| formula | space group | case | method | remark | net moment [μB/atom] |
|---|---|---|---|---|---|
| plutonium dodecaboride (PuB12) | Fm-3m | under uniaxial strain of +1% in the [001] direction | DFT (r2SCAN) | - | 0.34 |
| F6NaRh | R-3 | +0.5% equibiaxial strain in (0001) | DFT-PBEsol | - | 0.25 |
| triclinic copper tungstate | - | - | DFT-PBEsol | - | 0.16 |
| Ag2CuNiO4 | P2/m | +1% equibiaxial strain in (001) | DFT (r2SCAN) | doubtful | 0.33 |
| Sc2Fe2CoAl | C2/m | -2% biaxial strain in the (100) plane | DFT-PBEsol | - | 0.53 |
| Bi2CuF8 | C2/m | - | MS-B86bl | - | 0.09 |
| PuI3 | - | sheet | DFT (r2SCAN) | - | 1.25 |
| Ge3MnSSe3 | Cm | - | PBEsol+U | not the ground state | 0.62 |
| Gd3Se2F4 | I4/mmm | - | hybrid DFT (HSE06) | - | 2.40 |
| Au4CeGaZn | P4/nmm | - | DFT-PBEsol | - | 0.07 |
| dimanganese nitride (Mn2N) | Pnnm | +2% equibiaxial strain in (001) | AM05 | - | 1.46 |
| TiFeRhGe | F-43m | on the lattice of MnFeRhGe | DFT-PBEsol | - | 0.25 |